Computed values

crystal  symmetry  case  theory  remark  result
ZnTaF6  Immm  -  PBEsol  doubtful: the average over energy may be far from the value at the Fermi level itself, and can even change the other way  DOS within ~0.4 eV of E_F 1.025 states/eV per atom
Ca2LaCu4Si4  Immm  neutral Cu vacancy (4-fold site), 33-atom cell  OFR2  -  DOS within ~0.4 eV of E_F 0.458 states/eV per atom
ordered Sr0.75Ca0.25Zn  P4/mmm  -  HSE06  -  DOS within ~0.4 eV of E_F 0.615 states/eV per atom
Ga8As3Sb5  P1  neutral Ga vacancy (site 6 of 8), 32-atom cell  r2SCAN  -  DOS within ~0.4 eV of E_F 0.216 states/eV per atom
Co3CuAl4  P4/mmm  Cd at the Al position (13-fold site), substituted fraction x = 1/16  LDA  -  DOS within ~0.4 eV of E_F 0.423 states/eV per atom
Zr3Zn4Se  I4/mcm  In at the Zn position, substituted fraction x = 1/16  HSE06  -  DOS within ~0.4 eV of E_F 0.415 states/eV per atom
TiCoSi  P21/m  -  PBEsol+SOC  -  DOS within ~0.4 eV of E_F 0.750 states/eV per atom
Ca2RhIn8  P4/mmm  neutral In monovacancy (site 1 of 3), cell size N_atoms = 33  HSE06  -  DOS within ~0.4 eV of E_F 0.359 states/eV per atom
Zr3NbC4  Cmmm  -  LDA  -  DOS within ~0.4 eV of E_F 0.262 states/eV per atom
La2Ag3GaAl4  P-4m2  neutral Al-on-La antisite, 30-atom cell  r2SCAN  -  DOS within ~0.4 eV of E_F 0.415 states/eV per atom
AgCu2  Fd-3m  neutral Ag monovacancy, cell size N_atoms = 24  PBEsol  -  DOS within ~0.4 eV of E_F 0.313 states/eV per atom
HfFe2Al  Immm  -  optB88-vdW  -  DOS within ~0.4 eV of E_F 1.065 states/eV per atom; spin polarization near the Fermi level -42.07 %; largest atomic spin magnetic moment 0.459 μB
quadruple perovskite CaMn3V4O12  -  S at the O position, substituted fraction x = 1/24  HSE06  -  DOS within ~0.4 eV of E_F 0.066 states/eV per atom; spin polarization near the Fermi level 100 %; total spin moment m_s of the cell 38 μB; largest atomic spin magnetic moment 3.942 μB
Mg2Ga  R32  neutral B in an interstitial position, cell size N_atoms = 24  HSEsol  -  DOS within ~0.4 eV of E_F 0.324 states/eV per atom
PtIn2  Fm-3m  Re substituting for In, 1 in 16  r2SCAN+SOC  -  DOS within ~0.4 eV of E_F 0.448 states/eV per atom
MgScIr4Ga2  P4/mmm  -  r2SCAN+SOC  -  DOS within ~0.4 eV of E_F 0.188 states/eV per atom
Sc5CO5  C2/m  neutral O monovacancy (site 1 of 3), cell size N_atoms = 33  TM  -  DOS within ~0.4 eV of E_F 0.250 states/eV per atom
SrPd6Si4  P-6m2  -  BEEF-vdW  -  DOS within ~0.4 eV of E_F 0.388 states/eV per atom
CaMnFeSi2  I-4m2  Pt at the Fe position, substituted fraction x = 1/5  LDA  -  DOS within ~0.4 eV of E_F 0.625 states/eV per atom; spin polarization near the Fermi level -25.66 %; total spin moment m_s of the cell 14.63 μB; largest atomic spin magnetic moment 2.172 μB
ordered TaMo0.5W0.5SiC3  Cm  -  HSE06  -  DOS within ~0.4 eV of E_F 0.260 states/eV per atom; energy of mixing ΔE_mix (reference states: TaMoSiC3 and TaWSiC3, both in space group P3m1) -4.292 meV atom⁻¹
PdPt9Al6  Cm  middle pair  r2SCAN+SOC  -  DOS within ~0.4 eV of E_F 0.288 states/eV per atom
MnRh5  P4/mmm  -  r2SCAN  -  DOS within ~0.4 eV of E_F 1.127 states/eV per atom; largest atomic spin magnetic moment 3.688 μB
Nb2Rh3Ni3  Pmmm  neutral Rh antisite on the Ni site (next to 4 Nb, 2 Ni and 6 Rh), cell size N_atoms = 32  PBEsol  -  DOS within ~0.4 eV of E_F 0.636 states/eV per atom
ordered LaAgSi0.5Sn0.5  P3m1  neutral Si monovacancy, cell size N_atoms = 24  LDA  doubtful: the cells may differ in a second way, such as a distortion that only some of them made, so their differences needn't come from the stated change  DOS within ~0.4 eV of E_F 0.538 states/eV per atom